First-principles data

Formula	Symmetry	Functional	Remark	vL (polycrystal) [km/s]	Polycrystalline transverse sound velocity [km/s]	θD^el [K]
antifluorite dilithium telluride	-	MACE-MPA-0 (machine-learned potential)	-	3.955	2.475	285.2
SnAu	R-3m	r²SCAN	-	2.929	1.161	138.2
Mn13Fe3	Amm2	GGA-PBEsol	doubtful	6.545	3.837	577.7
Ca2Co2Cu	Immm	GGA-PBEsol	-	4.936	2.757	350.5